Relaxed structures from a DFT study of an adatom of Mn on free-standing monolayer 2H-WS2

They can include metastable forms and reference structures, such as a clean host or a free molecule. Learned potentials proposed many of the starting structures, and made any amorphous part.

A slab (MnS72W36, charge -2, net moment 5 μB), relaxed in r2SCAN+rVV10:
109
Lattice="19.0199 0 0 -9.5099 16.4717 0 0 0 19" pbc="T T F"
S 0.001 1.773 7.344
S 3.162 1.828 7.283
S 6.334 1.827 7.259
S 9.51 1.827 7.251
S 12.683 1.829 7.259
S 15.857 1.829 7.283
S -1.579 4.559 7.284
S 1.579 4.558 7.285
S 4.75 4.576 7.263
S 7.922 4.577 7.251
S 11.097 4.576 7.251
S 14.272 4.576 7.264
S -3.168 7.321 7.272
S 0 7.315 7.277
S 3.167 7.322 7.272
S 6.336 7.325 7.264
S 9.511 7.324 7.258
S 12.684 7.326 7.264
S -4.766 10.079 7.284
S -1.59 10.069 7.277
S 1.589 10.068 7.276
S 4.768 10.078 7.285
S 7.923 10.074 7.283
S 11.098 10.072 7.283
S -6.389 12.84 7.343
S -3.188 12.814 7.285
S 0 12.808 7.272
S 3.187 12.816 7.286
S 6.386 12.838 7.341
S -4.761 15.551 7.283
S -1.587 15.552 7.263
S 1.587 15.551 7.264
S 4.761 15.55 7.283
S 9.51 12.826 7.361
S -7.937 15.55 7.356
S 7.937 15.549 7.361
W 3.196 0.015 8.848
W 6.346 0 8.827
W 9.509 0 8.817
W 12.675 0.001 8.827
W 15.822 0.018 8.846
W 7.928 2.747 8.812
W 11.091 2.747 8.811
W 14.26 2.749 8.827
W 4.759 2.75 8.827
W -3.167 5.489 8.832
W -0.001 5.487 8.842
W 3.17 5.489 8.832
W 6.34 5.49 8.817
W 9.51 5.486 8.811
W 12.679 5.49 8.817
W -4.754 8.239 8.832
W -1.584 8.236 8.834
W 1.583 8.237 8.834
W 4.755 8.236 8.832
W 7.924 8.23 8.827
W 11.096 8.229 8.827
W 9.512 10.947 8.846
W -3.174 10.981 8.842
W 0 10.979 8.834
W 3.172 10.982 8.842
W -1.586 13.727 8.832
W 1.585 13.726 8.832
W 1.594 2.741 8.861
W 17.425 2.743 8.86
W 6.349 10.976 8.861
W 12.673 10.973 8.86
W -4.754 13.736 8.861
W 4.756 13.736 8.861
W 7.955 13.744 8.942
W 11.061 13.751 8.942
W 9.514 16.429 8.942
S 0.001 1.843 10.442
S 3.196 1.849 10.412
S 6.351 1.837 10.381
S 9.51 1.833 10.373
S 12.667 1.838 10.381
S 15.823 1.849 10.411
S -1.59 4.584 10.406
S 1.589 4.583 10.405
S 4.764 4.58 10.386
S 7.928 4.574 10.373
S 11.091 4.573 10.373
S 14.258 4.58 10.384
S -3.171 7.32 10.392
S 0 7.321 10.396
S 3.17 7.321 10.392
S 6.34 7.311 10.385
S 9.51 7.305 10.381
S 12.68 7.312 10.384
S 7.923 10.035 10.411
S 11.098 10.033 10.411
S -4.75 10.058 10.406
S -1.584 10.066 10.396
S 1.583 10.065 10.397
S 4.751 10.057 10.404
S -6.328 12.805 10.443
S -3.162 12.811 10.405
S 0 12.811 10.392
S 3.161 12.812 10.404
S 6.325 12.803 10.446
S -4.726 15.57 10.412
S -1.577 15.562 10.386
S 1.577 15.561 10.385
S 4.727 15.57 10.411
S 9.509 12.697 10.568
S -7.824 15.614 10.571
S 7.825 15.613 10.568
Mn 9.51 14.642 11.749

A slab (MnS72W36, charge -2, net moment 3 μB), relaxed in r2SCAN+rVV10:
109
Lattice="19.0199 0 0 -9.5099 16.4717 0 0 0 19" pbc="T T F"
S 9.51 1.826 7.247
S 7.923 4.577 7.247
S 11.097 4.577 7.248
S 0 1.773 7.339
S 3.162 1.829 7.278
S 6.335 1.828 7.254
S 12.684 1.828 7.255
S 15.857 1.828 7.28
S -1.579 4.558 7.281
S 1.579 4.558 7.28
S 4.75 4.575 7.259
S 14.271 4.575 7.26
S -3.168 7.321 7.268
S 0 7.313 7.272
S 3.168 7.322 7.268
S 6.336 7.325 7.259
S 9.51 7.324 7.255
S 12.684 7.325 7.26
S -4.766 10.078 7.281
S -1.589 10.068 7.272
S 1.589 10.068 7.272
S 4.767 10.078 7.28
S 7.923 10.074 7.281
S 11.098 10.073 7.28
S -6.387 12.839 7.339
S -3.188 12.814 7.28
S 0 12.807 7.267
S 3.187 12.815 7.281
S 6.387 12.839 7.338
S -4.76 15.549 7.277
S 4.76 15.55 7.28
S -1.586 15.552 7.259
S 1.587 15.551 7.259
S 9.509 12.824 7.356
S -7.939 15.549 7.356
S 7.937 15.549 7.355
W 3.2 0.015 8.839
W 6.344 0 8.822
W 9.511 0 8.813
W 12.674 0.001 8.823
W 15.822 0.016 8.844
W 4.758 2.749 8.822
W 7.928 2.747 8.807
W 11.091 2.746 8.808
W 14.26 2.749 8.823
W -3.168 5.489 8.828
W 0.001 5.486 8.838
W 3.168 5.489 8.827
W 6.341 5.49 8.813
W 9.509 5.486 8.808
W 12.68 5.49 8.814
W -4.755 8.237 8.828
W -1.583 8.236 8.83
W 1.584 8.235 8.83
W 4.755 8.236 8.828
W 7.923 8.229 8.823
W 11.096 8.229 8.823
W 9.512 10.947 8.844
W -3.172 10.982 8.838
W 0 10.979 8.829
W 3.173 10.981 8.838
W -1.586 13.725 8.827
W 1.585 13.726 8.827
W 1.594 2.742 8.856
W 17.426 2.741 8.857
W 6.346 10.975 8.857
W 12.673 10.975 8.857
W -4.753 13.736 8.856
W 4.753 13.735 8.857
W 7.959 13.746 8.938
W 11.06 13.745 8.938
W 9.508 16.432 8.938
S 0.001 1.844 10.439
S 3.197 1.847 10.406
S 6.351 1.837 10.376
S 9.51 1.832 10.369
S 12.668 1.837 10.377
S 15.823 1.849 10.407
S -1.589 4.584 10.401
S 1.59 4.583 10.401
S 4.763 4.579 10.38
S 7.928 4.573 10.369
S 11.091 4.573 10.369
S 14.258 4.579 10.381
S -3.171 7.32 10.388
S 0 7.321 10.392
S 3.171 7.32 10.388
S 6.339 7.311 10.381
S 9.51 7.305 10.377
S 12.681 7.312 10.381
S 7.922 10.034 10.406
S 11.099 10.033 10.408
S -4.749 10.057 10.401
S -1.583 10.065 10.392
S 1.583 10.065 10.392
S 4.75 10.056 10.401
S -6.326 12.804 10.439
S -3.161 12.811 10.4
S 0 12.81 10.388
S 3.16 12.811 10.4
S 6.326 12.804 10.44
S -4.726 15.569 10.407
S -1.577 15.561 10.38
S 1.576 15.561 10.381
S 4.725 15.569 10.407
S 9.51 12.694 10.561
S -7.827 15.614 10.564
S 7.825 15.616 10.565
Mn 9.506 14.64 11.753

A slab (MnS72W36, charge -2, net moment 5 μB), relaxed in r2SCAN+rVV10:
109
Lattice="19.0199 0 0 -9.5099 16.4717 0 0 0 19" pbc="T T F"
S 3.174 1.827 7.148
S 6.345 1.832 7.143
S 9.516 1.832 7.148
S 1.585 4.575 7.146
S 4.76 4.577 7.141
S 7.931 4.577 7.147
S 11.1 4.577 7.146
S 0.001 7.321 7.147
S 3.173 7.321 7.148
S -1.585 10.067 7.148
S 1.59 10.069 7.146
S -3.171 12.811 7.147
S -7.912 15.563 7.122
S -4.755 15.56 7.149
S -1.58 15.558 7.142
S 0 1.816 7.163
S 12.684 1.828 7.161
S 15.852 1.816 7.171
S -1.584 4.568 7.151
S 14.267 4.575 7.156
S -3.171 7.32 7.152
S 6.349 7.324 7.153
S 9.511 7.324 7.159
S 12.681 7.323 7.155
S -4.762 10.071 7.152
S 4.766 10.073 7.163
S 7.934 10.065 7.153
S 11.083 10.075 7.17
S -6.353 12.818 7.164
S 0.002 12.813 7.15
S 3.182 12.817 7.165
S 6.355 12.819 7.205
S 9.496 12.823 7.199
S 7.929 15.538 7.201
S 1.593 15.561 7.156
S 4.763 15.561 7.161
W 6.35 0.001 8.703
W 9.506 0.001 8.708
W -1.587 2.748 8.721
W 1.592 2.747 8.706
W 7.929 2.747 8.705
W 14.268 2.749 8.719
W 4.761 2.752 8.703
W 11.095 2.756 8.711
W -3.161 5.489 8.712
W -0.002 5.488 8.707
W 3.177 5.485 8.703
W 6.34 5.486 8.706
W 9.519 5.483 8.71
W 12.677 5.489 8.713
W -4.753 8.244 8.712
W -1.583 8.237 8.707
W 1.585 8.243 8.706
W 4.757 8.232 8.71
W 7.928 8.246 8.72
W 11.099 8.235 8.718
W -3.173 10.98 8.708
W 0.006 10.976 8.707
W 3.164 10.977 8.718
W 6.371 10.95 8.731
W 9.487 10.966 8.733
W 12.679 10.979 8.721
W -4.75 13.731 8.707
W -1.587 13.734 8.705
W 1.584 13.728 8.713
W -7.925 13.793 8.72
W 4.744 13.76 8.736
W -9.451 16.441 8.72
W -6.35 16.466 8.712
W 3.18 16.468 8.723
W 6.321 16.465 8.738
W 7.93 13.727 8.785
S 0.015 1.828 10.267
S 3.179 1.834 10.265
S 6.344 1.832 10.263
S 9.509 1.833 10.267
S 12.675 1.836 10.275
S 15.85 1.841 10.286
S -1.579 4.578 10.275
S 1.589 4.577 10.264
S 4.758 4.575 10.266
S 7.927 4.573 10.266
S 11.097 4.577 10.276
S 14.267 4.582 10.274
S -3.166 7.323 10.27
S 0.002 7.321 10.265
S 3.169 7.316 10.263
S 6.341 7.313 10.27
S 9.513 7.313 10.273
S 12.686 7.32 10.274
S 7.931 10.046 10.314
S -4.752 10.07 10.274
S -1.583 10.067 10.266
S 1.581 10.062 10.274
S 4.749 10.054 10.275
S 11.098 10.061 10.283
S -6.337 12.826 10.268
S -3.168 12.813 10.266
S -0.006 12.811 10.265
S 3.155 12.808 10.278
S 6.281 12.772 10.318
S -7.9 15.571 10.324
S -4.747 15.562 10.266
S -1.584 15.558 10.268
S 1.579 15.561 10.273
S 4.742 15.57 10.312
S 7.95 15.601 10.348
S 9.552 12.813 10.363
Mn 7.951 13.737 11.878

A slab (MnS72W36, charge +2, net moment 5 μB), relaxed in HSE06:
109
Lattice="18.9535 0 0 -9.4768 16.4142 0 0 0 19" pbc="T T F"
S 0 1.823 7.235
S 3.161 1.825 7.204
S 6.316 1.826 7.183
S 9.477 1.826 7.173
S 12.638 1.826 7.183
S 15.793 1.825 7.204
S -1.583 4.551 7.198
S 1.583 4.551 7.198
S 4.74 4.557 7.183
S 7.898 4.56 7.172
S 11.056 4.56 7.172
S 14.214 4.557 7.183
S -3.16 7.293 7.176
S 0 7.287 7.18
S 3.161 7.293 7.176
S 6.32 7.294 7.173
S 9.477 7.295 7.172
S 12.634 7.294 7.173
S -4.741 10.031 7.176
S -1.581 10.03 7.172
S 1.581 10.03 7.172
S 4.742 10.031 7.176
S 7.9 10.031 7.183
S 11.054 10.031 7.183
S -6.327 12.768 7.198
S -3.166 12.771 7.18
S 0 12.769 7.172
S 3.166 12.771 7.18
S 6.327 12.768 7.198
S 9.477 12.765 7.204
S -7.898 15.503 7.235
S -4.744 15.51 7.198
S -1.581 15.505 7.176
S 1.581 15.505 7.176
S 4.745 15.51 7.198
S 7.898 15.503 7.235
W 6.326 0.003 8.744
W 9.477 0.003 8.733
W 12.628 0.003 8.744
W 7.901 2.739 8.735
W 11.053 2.739 8.735
W 3.166 5.477 8.744
W 6.323 5.473 8.735
W 9.477 5.472 8.731
W 12.631 5.473 8.735
W 15.788 5.477 8.744
W -1.58 8.208 8.733
W 1.581 8.208 8.733
W 4.741 8.206 8.733
W 7.898 8.203 8.735
W 11.056 8.203 8.735
W 14.213 8.206 8.733
W -3.159 10.942 8.733
W 0 10.943 8.729
W 3.159 10.942 8.733
W 6.317 10.935 8.744
W 12.637 10.935 8.744
W -1.578 13.68 8.733
W 1.579 13.68 8.733
W 0 0 8.78
W 3.178 0.015 8.776
W 15.776 0.015 8.776
W 1.602 2.745 8.776
W 4.748 2.742 8.754
W 14.206 2.742 8.754
W 17.352 2.745 8.776
W 0 5.472 8.751
W 9.477 10.932 8.754
W -4.738 13.679 8.751
W 4.739 13.679 8.751
W 7.901 13.655 8.776
W 11.053 13.655 8.776
S 3.188 1.841 10.329
S 6.336 1.828 10.303
S 9.477 1.825 10.294
S 12.618 1.828 10.304
S 15.766 1.841 10.329
S 0 1.88 10.339
S -1.592 4.589 10.314
S 1.592 4.589 10.314
S 4.751 4.573 10.303
S 7.902 4.562 10.294
S 11.052 4.562 10.294
S 14.203 4.573 10.303
S -3.162 7.305 10.296
S 0 7.306 10.297
S 3.162 7.305 10.296
S 6.319 7.295 10.294
S 9.477 7.29 10.294
S 12.635 7.295 10.294
S -4.731 10.024 10.296
S -1.577 10.032 10.29
S 1.578 10.032 10.29
S 4.732 10.024 10.296
S 7.892 10.014 10.304
S 11.062 10.014 10.304
S -6.299 12.742 10.314
S 6.299 12.742 10.314
S 9.477 12.733 10.329
S -3.15 12.762 10.297
S 0 12.765 10.29
S 3.15 12.762 10.297
S -7.849 15.475 10.339
S -4.707 15.499 10.314
S -1.569 15.5 10.296
S 1.57 15.5 10.296
S 4.707 15.499 10.314
S 7.849 15.475 10.339
Mn 0 0.001 11.828

A slab (MnS72W36, charge +1, net moment 6 μB), relaxed in HSE06:
109
Lattice="18.9535 0 0 -9.4768 16.4142 0 0 0 19" pbc="T T F"
S 0 1.82 7.02
S 3.16 1.824 7
S 6.317 1.825 6.988
S 9.477 1.825 6.982
S 12.636 1.825 6.988
S 15.794 1.824 7
S -1.582 4.553 6.997
S 1.582 4.553 6.997
S 4.739 4.558 6.988
S 7.897 4.56 6.981
S 11.056 4.56 6.981
S 14.215 4.558 6.988
S -3.16 7.293 6.984
S 0 7.29 6.987
S 3.16 7.293 6.984
S 6.318 7.295 6.982
S 9.477 7.295 6.981
S 12.635 7.295 6.982
S -4.74 10.031 6.984
S -1.58 10.03 6.982
S 1.58 10.03 6.982
S 4.74 10.031 6.984
S 7.899 10.031 6.988
S 11.055 10.031 6.988
S -6.325 12.768 6.997
S -3.164 12.769 6.987
S 0 12.768 6.982
S 3.164 12.769 6.987
S 6.325 12.768 6.997
S 9.477 12.766 7
S -7.9 15.504 7.02
S -4.743 15.507 6.997
S -1.581 15.504 6.984
S 1.581 15.504 6.984
S 4.743 15.507 6.997
S 7.9 15.504 7.02
W 6.322 0.002 8.548
W 9.477 0.001 8.542
W 12.632 0.002 8.548
W 7.899 2.737 8.542
W 11.054 2.737 8.542
W 3.163 5.474 8.548
W 6.32 5.472 8.542
W 9.477 5.471 8.54
W 12.633 5.472 8.542
W 15.791 5.474 8.548
W -4.74 8.206 8.542
W -1.58 8.207 8.542
W 1.58 8.207 8.542
W 4.74 8.206 8.542
W 7.898 8.204 8.542
W 11.056 8.204 8.542
W -3.159 10.942 8.542
W 0 10.943 8.54
W 3.159 10.942 8.542
W 6.318 10.938 8.548
W 12.636 10.938 8.548
W -1.579 13.679 8.542
W 1.579 13.679 8.542
W 0 0 8.575
W 3.169 0.01 8.565
W 15.785 0.01 8.565
W 1.593 2.739 8.565
W 4.745 2.739 8.552
W 14.209 2.739 8.552
W 17.36 2.739 8.565
W 0 5.47 8.552
W 9.477 10.935 8.552
W -4.74 13.679 8.552
W 4.74 13.679 8.552
W 7.901 13.665 8.565
W 11.052 13.665 8.565
S 3.178 1.835 10.123
S 6.328 1.827 10.106
S 9.477 1.825 10.101
S 12.625 1.827 10.106
S 15.775 1.835 10.123
S 0 1.852 10.13
S -1.586 4.574 10.113
S 1.586 4.574 10.113
S 4.746 4.567 10.106
S 7.9 4.561 10.1
S 11.053 4.561 10.1
S 14.207 4.567 10.106
S -3.161 7.3 10.102
S 0 7.3 10.103
S 3.161 7.3 10.102
S 6.319 7.295 10.101
S 9.477 7.292 10.1
S 12.635 7.295 10.101
S -4.735 10.027 10.102
S -1.579 10.031 10.099
S 1.579 10.031 10.099
S 4.735 10.027 10.102
S 7.895 10.021 10.106
S 11.059 10.021 10.106
S 9.477 12.744 10.123
S -6.309 12.753 10.113
S -3.155 12.764 10.103
S 0 12.766 10.099
S 3.155 12.764 10.103
S 6.309 12.753 10.113
S -7.873 15.488 10.13
S -4.722 15.501 10.113
S -1.574 15.502 10.102
S 1.574 15.501 10.102
S 4.723 15.501 10.113
S 7.873 15.488 10.13
Mn 0 0 12.019

A slab (MnS72W36, charge +1, net moment 6 μB), relaxed in HSE06:
109
Lattice="18.9535 0 0 -9.4768 16.4142 0 0 0 19" pbc="T T F"
S 0 1.821 7.016
S 3.161 1.825 6.997
S 6.318 1.825 6.987
S 9.477 1.825 6.982
S 12.636 1.825 6.987
S 15.793 1.825 6.997
S -1.582 4.554 6.995
S 1.582 4.554 6.995
S 4.74 4.559 6.987
S 7.898 4.56 6.981
S 11.056 4.56 6.981
S 14.214 4.559 6.987
S -3.159 7.294 6.984
S 0 7.29 6.986
S 3.16 7.294 6.984
S 6.319 7.295 6.982
S 9.477 7.295 6.981
S 12.635 7.295 6.982
S -4.74 10.031 6.984
S -1.58 10.03 6.982
S 1.58 10.03 6.982
S 4.74 10.031 6.984
S 7.899 10.03 6.987
S 11.055 10.03 6.987
S -6.323 12.767 6.995
S -3.163 12.769 6.986
S 0 12.768 6.982
S 3.163 12.769 6.986
S 6.324 12.767 6.995
S 9.477 12.765 6.997
S -7.899 15.504 7.016
S -4.742 15.507 6.995
S -1.58 15.504 6.984
S 1.58 15.504 6.984
S 4.742 15.507 6.994
S 7.9 15.504 7.016
W 6.322 0.002 8.547
W 9.477 0.001 8.541
W 12.632 0.002 8.547
W 7.9 2.738 8.542
W 11.054 2.738 8.542
W 3.163 5.474 8.547
W 6.321 5.472 8.542
W 9.477 5.471 8.54
W 12.633 5.472 8.542
W 15.791 5.474 8.547
W -4.739 8.206 8.542
W -1.58 8.207 8.542
W 1.58 8.207 8.542
W 4.74 8.207 8.542
W 7.898 8.204 8.542
W 11.056 8.205 8.542
W -3.159 10.942 8.542
W 0 10.943 8.54
W 3.16 10.942 8.542
W 6.318 10.938 8.547
W 12.636 10.938 8.547
W -1.579 13.679 8.542
W 1.58 13.679 8.542
W 0 0 8.57
W 3.169 0.01 8.562
W 15.785 0.01 8.562
W 1.594 2.739 8.562
W 4.745 2.74 8.551
W 14.209 2.74 8.551
W 17.36 2.739 8.562
W 0 5.47 8.551
W 9.477 10.935 8.551
W -4.739 13.679 8.55
W 4.74 13.679 8.55
W 7.901 13.665 8.562
W 11.053 13.665 8.562
S 3.178 1.835 10.12
S 6.328 1.827 10.105
S 9.477 1.825 10.101
S 12.626 1.827 10.105
S 15.776 1.835 10.12
S 0 1.851 10.125
S -1.586 4.573 10.111
S 1.586 4.573 10.111
S 4.746 4.566 10.105
S 7.9 4.561 10.1
S 11.054 4.561 10.1
S 14.208 4.566 10.105
S -3.16 7.3 10.102
S 0 7.299 10.102
S 3.161 7.3 10.102
S 6.319 7.295 10.101
S 9.477 7.292 10.1
S 12.635 7.295 10.101
S -4.735 10.027 10.102
S -1.579 10.031 10.099
S 1.579 10.031 10.099
S 4.736 10.027 10.102
S 7.895 10.021 10.105
S 11.059 10.021 10.105
S 9.477 12.745 10.12
S -6.309 12.754 10.111
S -3.155 12.765 10.102
S 0 12.766 10.099
S 3.156 12.765 10.102
S 6.31 12.754 10.111
S -7.874 15.489 10.125
S -4.723 15.502 10.111
S -1.575 15.502 10.102
S 1.575 15.502 10.102
S 4.724 15.501 10.111
S 7.874 15.489 10.125
Mn 0 0 12.019

A slab (MnS72W36, net moment 3 μB), relaxed in HSE06:
109
Lattice="18.9535 0 0 -9.4768 16.4142 0 0 0 19" pbc="T T F"
S 3.152 1.819 7.33
S 6.308 1.823 7.3
S 9.473 1.822 7.285
S 12.637 1.822 7.291
S 15.79 1.822 7.309
S -1.58 4.55 7.297
S 1.579 4.542 7.31
S 4.734 4.548 7.297
S 7.892 4.553 7.282
S 11.053 4.554 7.277
S 14.213 4.553 7.284
S -3.159 7.294 7.272
S 0.002 7.289 7.281
S 3.158 7.291 7.281
S 6.314 7.289 7.278
S 9.473 7.289 7.272
S 12.634 7.29 7.27
S -4.738 10.031 7.269
S -1.578 10.033 7.272
S 1.582 10.033 7.276
S 4.739 10.032 7.278
S 7.896 10.027 7.279
S 11.053 10.026 7.275
S -6.325 12.771 7.29
S -3.165 12.774 7.283
S 0.002 12.771 7.279
S 3.169 12.775 7.287
S 6.331 12.777 7.3
S 9.474 12.754 7.286
S -4.759 15.514 7.316
S -1.584 15.505 7.288
S 1.583 15.504 7.286
S 4.759 15.514 7.312
S 0 1.799 7.375
S -7.922 15.517 7.366
S 7.93 15.523 7.367
W 9.477 -0.001 8.844
W 7.898 2.735 8.847
W 11.051 2.736 8.842
W -3.165 5.479 8.84
W 6.318 5.471 8.843
W 9.474 5.468 8.835
W 12.63 5.472 8.834
W -1.58 8.21 8.831
W 1.579 8.21 8.836
W 4.739 8.208 8.836
W 7.896 8.2 8.833
W 11.055 8.199 8.829
W 14.213 8.206 8.827
W -3.159 10.942 8.831
W 0.001 10.944 8.833
W 3.16 10.944 8.837
W 6.317 10.936 8.84
W 9.476 10.93 8.843
W 12.638 10.933 8.833
W -1.579 13.677 8.84
W 1.581 13.678 8.842
W 3.164 0.016 8.9
W 12.632 0 8.852
W 15.793 0.032 8.884
W 1.599 2.746 8.899
W 4.74 2.736 8.871
W 14.207 2.739 8.857
W 17.336 2.751 8.876
W -0.003 5.476 8.855
W 3.161 5.478 8.852
W 7.929 13.649 8.861
W 11.035 13.637 8.853
W -4.74 13.675 8.854
W 4.743 13.68 8.857
W -3.155 16.412 8.857
W 0.009 0.004 8.962
S 6.331 1.823 10.416
S 9.477 1.823 10.402
S 12.621 1.827 10.408
S 15.766 1.847 10.445
S -1.598 4.594 10.414
S 1.587 4.598 10.424
S 4.745 4.573 10.413
S 7.9 4.562 10.4
S 11.053 4.562 10.395
S 14.204 4.574 10.401
S -3.164 7.306 10.39
S -0.003 7.31 10.397
S 3.16 7.308 10.399
S 6.318 7.297 10.395
S 9.477 7.292 10.39
S 12.634 7.296 10.388
S -4.736 10.024 10.388
S -1.58 10.032 10.389
S 1.578 10.034 10.393
S 4.736 10.028 10.396
S 7.894 10.016 10.396
S 11.061 10.014 10.392
S -6.313 12.738 10.402
S 6.32 12.749 10.406
S 9.481 12.726 10.431
S -3.154 12.757 10.399
S 0.001 12.763 10.396
S 3.156 12.762 10.402
S -4.713 15.49 10.424
S -1.571 15.496 10.405
S 1.575 15.498 10.404
S 4.723 15.503 10.418
S 3.18 1.838 10.458
S -0.018 1.986 10.533
S -7.812 15.418 10.521
S 7.839 15.455 10.523
Mn 0.036 0.046 11.731

A slab (MnS72W36, net moment 5 μB), relaxed in HSE06:
109
Lattice="18.9535 0 0 -9.4768 16.4142 0 0 0 19" pbc="T T F"
S 0 1.816 6.69
S 3.157 1.823 6.685
S 6.318 1.825 6.677
S 9.477 1.824 6.675
S 12.636 1.825 6.677
S 15.797 1.823 6.685
S -1.58 4.553 6.683
S 1.58 4.553 6.683
S 4.739 4.559 6.677
S 7.897 4.56 6.675
S 11.056 4.56 6.675
S 14.215 4.559 6.677
S -3.159 7.294 6.677
S 0 7.292 6.678
S 3.159 7.294 6.677
S 6.318 7.296 6.675
S 9.477 7.295 6.675
S 12.636 7.296 6.675
S -4.74 10.032 6.677
S -1.58 10.031 6.676
S 1.58 10.031 6.676
S 4.74 10.032 6.677
S 7.898 10.031 6.677
S 11.056 10.031 6.677
S -6.324 12.77 6.683
S -3.162 12.769 6.678
S 0 12.767 6.676
S 3.162 12.769 6.678
S 6.324 12.77 6.683
S 9.477 12.769 6.685
S -7.904 15.507 6.69
S -4.744 15.506 6.683
S -1.581 15.503 6.677
S 1.581 15.503 6.677
S 4.744 15.506 6.683
S 7.905 15.507 6.69
W 3.157 0.003 8.244
W 6.319 0.002 8.237
W 9.477 0 8.234
W 12.635 0.002 8.237
W 15.797 0.003 8.244
W 1.581 2.732 8.244
W 4.742 2.738 8.237
W 7.898 2.736 8.234
W 11.056 2.736 8.234
W 14.212 2.738 8.237
W 17.373 2.732 8.244
W -3.161 5.471 8.237
W 0 5.469 8.239
W 3.161 5.471 8.237
W 6.319 5.472 8.234
W 9.477 5.472 8.233
W 12.635 5.472 8.234
W -4.738 8.207 8.234
W -1.579 8.207 8.235
W 1.58 8.207 8.235
W 4.739 8.207 8.234
W 7.897 8.206 8.234
W 11.056 8.206 8.234
W -6.319 10.942 8.237
W -3.159 10.943 8.235
W 0 10.943 8.234
W 3.16 10.943 8.235
W 6.319 10.942 8.237
W 9.477 10.939 8.237
W -4.74 13.68 8.239
W -1.58 13.679 8.235
W 1.58 13.679 8.235
W 4.741 13.68 8.239
W 7.901 13.679 8.244
W 11.053 13.679 8.244
W 0 0 8.259
S 0 1.828 9.817
S 3.168 1.829 9.804
S 6.321 1.826 9.794
S 9.477 1.824 9.792
S 12.633 1.826 9.794
S 15.786 1.829 9.804
S -1.581 4.563 9.798
S 1.582 4.563 9.798
S 4.742 4.561 9.794
S 7.899 4.56 9.791
S 11.055 4.56 9.791
S 14.212 4.561 9.794
S -3.159 7.296 9.793
S 0 7.296 9.793
S 3.16 7.296 9.793
S 6.318 7.295 9.792
S 9.477 7.294 9.791
S 12.635 7.295 9.792
S -4.738 10.03 9.793
S -1.579 10.031 9.792
S 1.58 10.031 9.792
S 4.738 10.03 9.793
S 7.898 10.027 9.794
S 11.056 10.027 9.794
S -6.316 12.764 9.798
S -3.158 12.767 9.793
S 0 12.767 9.792
S 3.159 12.767 9.793
S 6.316 12.764 9.798
S 9.477 12.757 9.804
S -7.893 15.5 9.817
S -4.734 15.503 9.798
S -1.578 15.503 9.793
S 1.579 15.503 9.793
S 4.735 15.503 9.798
S 7.894 15.5 9.817
Mn 0.001 0.001 12.325

A slab (MnS72W36, net moment 5 μB), relaxed in HSE06:
109
Lattice="18.9535 0 0 -9.4768 16.4142 0 0 0 19" pbc="T T F"
S 0 1.813 6.696
S 3.157 1.821 6.69
S 6.317 1.822 6.682
S 9.477 1.822 6.68
S 12.636 1.822 6.682
S 15.796 1.821 6.69
S -1.58 4.55 6.688
S 1.58 4.55 6.688
S 4.738 4.557 6.682
S 7.897 4.557 6.68
S 11.056 4.557 6.68
S 14.215 4.557 6.682
S -3.159 7.291 6.682
S 0 7.289 6.683
S 3.159 7.291 6.682
S 6.317 7.293 6.68
S 9.477 7.293 6.68
S 12.636 7.293 6.68
S -4.74 10.03 6.682
S -1.58 10.029 6.681
S 1.58 10.029 6.681
S 4.74 10.03 6.682
S 7.898 10.029 6.682
S 11.055 10.029 6.682
S -6.324 12.768 6.688
S -3.162 12.767 6.683
S 0 12.765 6.681
S 3.162 12.766 6.683
S 6.324 12.768 6.688
S 9.477 12.767 6.69
S -7.905 15.505 6.696
S -4.744 15.504 6.688
S -1.581 15.501 6.682
S 1.581 15.501 6.682
S 4.744 15.504 6.688
S 7.905 15.505 6.696
W 3.157 0.001 8.25
W 6.318 0 8.242
W 12.635 0 8.242
W 15.797 0.001 8.25
W 1.581 2.73 8.25
W 4.742 2.736 8.242
W 7.898 2.734 8.239
W 11.055 2.734 8.239
W 14.211 2.736 8.242
W 17.372 2.73 8.25
W 0 5.467 8.244
W 3.161 5.469 8.242
W 6.319 5.47 8.239
W 9.477 5.469 8.238
W 12.635 5.47 8.239
W 15.793 5.469 8.242
W -4.739 8.205 8.239
W -1.58 8.204 8.239
W 1.58 8.204 8.239
W 4.738 8.205 8.239
W 7.897 8.204 8.239
W 11.056 8.204 8.239
W -3.16 10.941 8.239
W 0 10.941 8.239
W 3.16 10.941 8.239
W 6.319 10.939 8.242
W 9.477 10.937 8.242
W 12.634 10.939 8.242
W -4.741 13.678 8.244
W -1.58 13.677 8.239
W 1.58 13.677 8.239
W 4.74 13.678 8.244
W 7.901 13.677 8.25
W 11.052 13.677 8.25
W 0 16.412 8.239
W -9.477 16.412 8.265
S 0 1.826 9.823
S 3.168 1.827 9.81
S 6.321 1.824 9.8
S 9.477 1.822 9.797
S 12.632 1.824 9.8
S 15.786 1.827 9.81
S -1.582 4.561 9.803
S 1.581 4.561 9.803
S 4.742 4.559 9.8
S 7.898 4.558 9.796
S 11.055 4.558 9.796
S 14.211 4.559 9.8
S -3.16 7.294 9.798
S 0 7.294 9.798
S 3.159 7.294 9.798
S 6.318 7.293 9.797
S 9.477 7.292 9.796
S 12.635 7.293 9.797
S -4.738 10.028 9.798
S -1.579 10.029 9.797
S 1.579 10.029 9.797
S 4.738 10.028 9.798
S 7.897 10.025 9.799
S 11.056 10.025 9.799
S -6.316 12.761 9.803
S -3.159 12.764 9.798
S 0 12.764 9.797
S 3.158 12.764 9.798
S 6.316 12.761 9.803
S 9.477 12.754 9.81
S -7.894 15.498 9.823
S -4.734 15.5 9.803
S -1.578 15.5 9.798
S 1.578 15.5 9.798
S 4.734 15.5 9.803
S 7.894 15.498 9.823
Mn 0.002 0.003 12.32
